Simulation summary

1. monoclinic HfO2 (P21/c), interstitial O, net spin 0 μB at charge 0 and 1 μB at charge -1: HSE06 (remark: a lower electronic state was found; one charge is never the lowest (negative U); from an extrapolated curve; such values missed their lab check) structural relaxation energy of the q = -1 state from the atomic positions of the q = 0 state 3.96 eV